Calculated properties

LDA gives Co2GaGe [Fm-3m] a magnetization M of 0.3 Bohr magnetons per atom.
r2SCAN gives VYOSe₂ [C2/m] (spins ferromagnetic) a magnetization M of 0.4 Bohr magnetons per atom.
mBEEF predicts that Co7Ni2Cu [P3m1] has a magnetization M of 1.4 Bohr magnetons per atom.
LDA (VWN) gives Al₂Co₃ [P4/mmm] a magnetization M of 0.4 Bohr magnetons per atom.
rMS-RPBEl gives Ce2FeGe4 [Amm2] (remark: doubtful) a magnetization M of 0.2 Bohr magnetons per atom.
LDA predicts that TaMnCoRh [I-4m2] has a magnetization M of 0.0 Bohr magnetons per atom.
LDA gives Pt₅Mn₃ [P4/mmm] (remark: not the ground state) a magnetization M of 1.5 Bohr magnetons per atom.
HSE12 predicts that SnCuO₂ [C2/m] (-4.5% biaxial strain in the (010) plane) has a magnetization M of 0.0 Bohr magnetons per atom.
mBEEF predicts that Fe₁₃Ge₃ [Pm3̄m] has a magnetization M of 2.1 Bohr magnetons per atom.
OFR2 gives Mo2IrO6 [P-3m1] (at 2.5 GPa) (remark: not the ground state) a magnetization M of 0.4 Bohr magnetons per atom.
PBE0 gives PuNaCO₅ [P6₃/mmc] (+1.2% biaxial strain in the (11-20) plane) a magnetization M of 0.4 Bohr magnetons per atom.
HSE06+D3(BJ) predicts that MoVS₂Te₂ [R3m] (on the lattice of WMoS2Te2) has a magnetization M of 0.2 Bohr magnetons per atom.
PBEsol gives Cu₁₀RuCo [Cm] (Imm2 order) a magnetization M of 0.1 Bohr magnetons per atom.
mTASK predicts that ZrFeMnGe₂ [I4̄m2] (at 3 GPa) has a magnetization M of 1.1 Bohr magnetons per atom.
PBEsol+SOC predicts that silver iron disulfide [P6₃/mmc] has a magnetization M of 0.2 Bohr magnetons per atom.
OFR2 predicts that PtRh₅Fe₂ [I4/mmm] (+3% biaxial strain in the (001) plane) has a magnetization M of 1.0 Bohr magnetons per atom.